DFT results

crystal	system	theory	remark	result
surface reaction CH3OH_ads → CH2OH_ads + H_ads on Ir(111) with 7.8 × 10¹⁴ cm⁻² of preadsorbed Cl	1.03 nm² cell	rev-vdW-DF2	not checked against measurements; the layer rearranges into a higher form than its reference, and a lower one may exist; the search may have missed a lower arrangement of the layer	reaction energy at infinite separation of the adsorbed species 0.51 eV
ZnF* + H* → Zn* + HF* on the Pt(111) surface	-	rev-vdW-DF2	this method puts whole depositions too far uphill	reaction energy at infinite separation of the adsorbed species 0.67 eV
the reaction SiI3OC(CH3)(CHC(CH3)(O))* → acac* + SiI3* on Ni/Si-terminated NiSi(010) (axes b < a < c)	acac: acetylacetonate	rev-vdW-DF2	not checked against measurements; a lower, chelated state may have been missed; an adsorbate has partly split	reaction energy at infinite separation of the adsorbed species -1.61 eV
the reaction MoCl* → Mo* + Cl* on Si-terminated Mo3Si(110) precovered with 5.9 O per nm²	1.35 nm² cell	RPBE//rev-vdW-DF2	this method puts whole depositions too far uphill; the layer rearranges into a higher form than its reference, and a lower one may exist	reaction energy at infinite separation of the adsorbed species 0.77 eV
reaction Ni(tmeda)Cl2* + AlH3* → Ni(tmeda)Cl* + AlH3Cl* on Al-terminated Ni2Al3(10-11)	tmeda: tetramethylethylenediamine	RPBE//rev-vdW-DF2	this method puts whole depositions too far uphill	reaction energy at infinite separation of the adsorbed species -0.73 eV
reaction AlH2(Cp)* → AlH2* + (Cp)* on Al/Cu-terminated θ-CuAl2(101)	-	r2SCAN+rVV10//rev-vdW-DF2	this method puts whole depositions too far uphill	reaction energy at infinite separation of the adsorbed species 0.07 eV
reaction Al(CH3CH(CH2)CH3)3I* + ZrI3* → Al(CH3CH(CH2)CH3)2I* + Zr(CH3CH(CH2)CH3)I3* on Al-terminated D023-ZrAl3(110)	-	optB88-vdW//rev-vdW-DF2	this method puts whole depositions too far uphill; an adsorbate has partly split	reaction energy at infinite separation of the adsorbed species -0.35 eV
surface reaction CH3OH_ads → CH3O_ads + H_ads on Rh(211) with 5.6 × 10¹⁴ cm⁻² of preadsorbed Cl	1.07 nm² cell	RPBE//rev-vdW-DF2	not checked against measurements	reaction energy at infinite separation of the adsorbed species 0.40 eV
hydrogen transfer to the surface (SiH3Cl* → SiH2Cl* + H*) on tetragonal WSi2(112) with Si termination and an initial Si adatom density of 9.6 nm⁻²	1.24 nm² cell	r2SCAN+rVV10//rev-vdW-DF2	not checked against measurements; the surface itself rearranges	reaction energy at infinite separation of the adsorbed species -1.09 eV
MoI4 + SiH3 → MoI3 + SiH3I reaction with all species adsorbed on Si-terminated Mo5Si3(110)	-	r2SCAN+rVV10//rev-vdW-DF2	this method puts whole depositions too far uphill	reaction energy at infinite separation of the adsorbed species -1.30 eV
amorphous-phase ZnSnO3	reaction Zn-O + H2 → Zn-H + H-O of one molecule with one Zn-O bond, at one 1.99 Å bond picked as typical, with the attacked Zn bonded to 4 O, and the leaving O to 4 Zn at angles of 90°, 109° and 113° to the bond	PBE0-D3(BJ) on r2SCAN+rVV10 geometries	the same calculation in r2SCAN+rVV10 missed its lab check on reaction energies; a learned potential made the glass; other bonds change too; the search is unsure in glasses with a metal; reducing the cations instead may be far more favourable	reaction energy relative to the gas-phase molecule and the pristine glass (negative = exothermic) 0.77 eV
CH3CNCH3* dissociation to CH3CNCH2* + H* on the CoSi2(110) surface exposing both Co and Si	-	r2SCAN+rVV10//rev-vdW-DF2	not checked against measurements	reaction energy at infinite separation of the adsorbed species 0.26 eV
reaction Ti(C6H6)* → Ti(cyclo[CCHCHCHCHCH])* + H* on Si/Ti-terminated C54-TiSi2(131) (axes a < b < c)	-	rev-vdW-DF2	this method puts whole depositions too far uphill	reaction energy at infinite separation of the adsorbed species 0.29 eV
B- and P-doped silica glass with B:P:Si = 3:2:14 (simulated as Si28B6P4O75)	reaction Si-O + CH3OH → Si-OCH3 + H-O of one molecule with one Si-O bond, at one 1.63 Å bond picked for a low transition state, with the attacked Si bonded to 4 O, and the leaving O to 1 P and 1 Si at an angle of 151° to the bond	r2SCAN+rVV10	this method missed its lab check on reaction energies; the glass is a bond-switching model	reaction energy relative to the gas-phase molecule and the pristine glass (negative = exothermic) -0.60 eV
dissociation of adsorbed COOH into CO2* and H* on Al-terminated NiAl(100)	-	optB88-vdW//rev-vdW-DF2	not checked against measurements	reaction energy at infinite separation of the adsorbed species -1.12 eV
fully H-passivated 4H-SiC(000-1) surface, with one H bonded to every outermost C atom	etch step (*Si)3CH + I(g) → (*Si)3C• + HI(g) (I• taking H), 0.98 nm² cell	RPBE//r2SCAN+rVV10	not checked against measurements; on the hexagonally stacked one of this polytype's two terraces; without the halogen atom's spin-orbit coupling	ΔE (separated reactants → separated products) 0.93 eV
otherwise H-covered Ge(001)-2×1	reaction F* + H* → HF(g) (recombinative desorption) at facing atoms of two dimer rows (Ge-F and Ge-H), 2.56 nm² cell	RPBE//r2SCAN+rVV10	not checked against measurements; a state with two lone dangling bonds may have a lower, spin-polarized form	net reaction energy to the desorbed, separated products 1.64 eV; energy change of reaction up to the adsorbed products 1.40 eV; energy cost of desorbing the gaseous product from the surface 0.25 eV
β-Si3N4(0001) with 6.0 F and 6.0 NH per nm²	etch step (*N)2(*NH)SiF + Cl(g) → (*N)2SiClF + *NH• (Cl• breaking the Si-N back bond (to *NH), from the Si side), 1.50 nm² cell	HSE06-D3(BJ)//r2SCAN+rVV10	not checked against measurements; other bonds change too; without the halogen atom's spin-orbit coupling	E(product) − E(separated reactants) 3.57 eV
the reaction TiCpNCl3* → TiCpCl3* + N* on N/Ti-terminated TiN(100)	-	r2SCAN+rVV10//rev-vdW-DF2	this method puts whole depositions too far uphill; an adsorbed state has a lower form, perhaps behind a barrier	reaction energy at infinite separation of the adsorbed species 2.45 eV
CO2(ads) → CO(ads) + O(ads) on Ru(10-15) at an O precoverage of 8.9 nm⁻²	1.35 nm² cell	r2SCAN+rVV10//rev-vdW-DF2	not checked against measurements; the layer rearranges into a higher form than its reference, and a lower one may exist; the search may have missed a lower arrangement of the layer	reaction energy at infinite separation of the adsorbed species 0.09 eV
amorphous-phase La2Si2O7	reaction La-O + HBr → La-Br + H-O of one molecule with one La-O bond, at one 2.52 Å bond picked as typical, with the attacked La bonded to 8 O, and the leaving O to 1 Si and 3 La at angles of 96°, 113° and 125° to the bond	r2SCAN on r2SCAN+rVV10 geometries	the same calculation in r2SCAN+rVV10 missed its lab check on reaction energies; a learned potential made the glass; other bonds change too; the search is unsure in glasses with a metal; the molecule falls apart with no barrier; the attacked bond doesn't fully break	reaction energy relative to the gas-phase molecule and the pristine glass (negative = exothermic) 1.04 eV
the reaction AlH3Cl* + Cu* → AlH2Cl* + CuH* on Al/Cu-terminated η2-CuAl(001) (axes b < c < a)	-	RPBE//rev-vdW-DF2	this method puts whole depositions too far uphill	reaction energy at infinite separation of the adsorbed species -0.31 eV
formation of C* and O* from surface-bound CO on the (110) facet of Mo with preadsorbed Br at an areal density of 6.2 nm⁻²	1.12 nm² cell	optB88-vdW//rev-vdW-DF2	not checked against measurements	reaction energy at infinite separation of the adsorbed species -1.40 eV
amorphous-phase GeSe	reaction Ge-Se + H2O → Ge-OH + H-Se of one molecule with one Ge-Se bond, at one 2.4 Å bond picked for a low product, with the attacked Ge bonded to 4 Se, and the leaving Se to 2 Ge at an angle of 94° to the bond	PBE0-D3(BJ) on r2SCAN+rVV10 geometries	the same calculation in r2SCAN+rVV10 missed its lab check on reaction energies; a learned potential made the glass	reaction energy relative to the gas-phase molecule and the pristine glass (negative = exothermic) 0.01 eV